DFT results

tetragonal LiAuO (space group I4/mmm); MACE-MPA-0+D3(BJ) (machine-learned potential); lowest optical phonon at the zone centre (negative if imaginary): 61.00 cm⁻¹
hexagonal SiSn (space group P6_3mc); MS2 (remark: doubtful: it includes the strain energy of another functional's geometry); energy relative to the Cm structure: -205.6 meV/atom
cubic CrSe (space group Fm-3m), at 3 GPa; SevenNet-0 (machine-learned potential); bulk modulus: 50 GPa
tetragonal Pb2ZrTiO6 (space group P4/mmm); GGA-PBEsol (remark: doubtful); electron effective mass: 0.27 electron masses
tetragonal SrPbTi2O6 (space group I-42m), +1.5% biaxial strain in the (001) plane; vdW-DF-cx; calculated smallest direct gap: 1.891 eV
IrPtNi6Si8 (space group Pm), +1.2% biaxial strain in the (001) plane; GFN1-xTB (tight binding) (remark: doubtful: it relaxed to a cell whose proportions differ from the given one's by over 8%); volume: 14.5 Å³ per atom
HfPtSiP (space group P4/nmm); GGA-PBE; density of states within about 0.2 eV of the Fermi level: 0.424 states/eV per atom
ZrWMo4N6 (space group P3m1), +1.2% uniaxial strain along [1-100]; GGA-PBEsol; density of states within about 0.4 eV of the Fermi level: 0.417 states/eV per atom; energy relative to the unstrained cell: 2.044 meV/atom; uniaxial stress, positive in tension: 5.564 GPa